crystal & space group & case & observed & method & result \\
\hline
chalcopyrite zinc tin nitride & - & - & - & r²SCAN+rVV10 & crystal density 6.57 g/cm³; decomposition energy (negative if stable) 7 meV/atom; cohesion energy 3.80 eV per atom \\
Cr4LuSi2 & Pnnm, orthorhombic & - & - & DFT-r2SCAN & crystal density 6.92 g/cm³; decomposition energy (negative if stable) 52 meV/atom; cohesion energy 4.27 eV per atom; electronic DOS g(E_F) 0.41 per eV per atom \\
Fe2OCl4 & C2/m, monoclinic & - & - & r²SCAN+U+rVV10 & crystal density 2.99 g/cm³ \\
IrSF & R-3 & - & - & r²SCAN+rVV10 & crystal density 8.99 g/cm³; decomposition energy (negative if stable) 36 meV/atom; cohesion energy 4.82 eV per atom \\
GeMoO4 & P2/c, monoclinic & - & - & DFT-r2SCAN & crystal density 5.90 g/cm³; decomposition energy (negative if stable) 153 meV/atom; cohesion energy 5.29 eV per atom \\
GaBiO3 & R3c, rhombohedral & - & - & DFT-r2SCAN & crystal density 8.95 g/cm³; decomposition energy (negative if stable) 51 meV/atom; cohesion energy 4.38 eV per atom \\
FeNiSmCaO6 & Pc, monoclinic & - & - & DFT-HSE06 & crystal density 6.17 g/cm³ \\
Al4O5 & P-3, trigonal & - & - & DFT-r2SCAN & crystal density 3.73 g/cm³; decomposition energy (negative if stable) 85 meV/atom; cohesion energy 6.15 eV per atom; electronic DOS g(E_F) 0.04 per eV per atom \\
CoBi2O5 & P-1, triclinic & - & - & r²SCAN+U+rVV10 & crystal density 8.93 g/cm³; decomposition energy (negative if stable) 44 meV/atom \\
Ti2GeO2 & Cmcm, orthorhombic & - & - & DFT-r2SCAN & crystal density 5.17 g/cm³; decomposition energy (negative if stable) 197 meV/atom; cohesion energy 5.88 eV per atom; electronic DOS g(E_F) 0.54 per eV per atom \\
GaNbTe3 & Cmc21 & - & - & r²SCAN+rVV10 & crystal density 6.43 g/cm³; decomposition energy (negative if stable) 24 meV/atom; cohesion energy 3.94 eV per atom \\
SnIn2Ti & P-62m, hexagonal & nonmagnetic calculation & - & DFT-r2SCAN & crystal density 7.35 g/cm³; cohesion energy 3.35 eV per atom; electronic DOS g(E_F) 0.522 per eV per atom \\
AlAg5S4 & Pc, monoclinic & - & - & r²SCAN+rVV10 & crystal density 5.84 g/cm³; decomposition energy (negative if stable) 34 meV/atom; cohesion energy 3.58 eV per atom \\
Tc3TiMn4O12 & R3c, rhombohedral & - & - & r²SCAN+U & crystal density 5.70 g/cm³; decomposition energy (negative if stable) 26 meV/atom \\
Cu2HgSiTe4 & Pmn21 & no spin & Cu2HgSiTe4 (tetragonal, I-42m): density 6.5416 g/cm³ (calculated from X-ray cell) & r²SCAN+rVV10 & crystal density 6.52 g/cm³; cohesion energy 3.08 eV per atom \\
SnPtIrSiSb & P21, monoclinic & nonmagnetic calculation & - & r²SCAN+rVV10 & crystal density 11.34 g/cm³; cohesion energy 5.49 eV per atom; electronic DOS g(E_F) 0.32 per eV per atom \\